{"formula": "CuF3", "sg": "Im-3", "case": "neutral Cu interstitial, 32-atom cell, F-rich", "xc": "HSE06", "remark": "doubtful: it includes the strain energy of another functional's geometry", "defect formation enthalpy ΔHf [eV]": 1.37}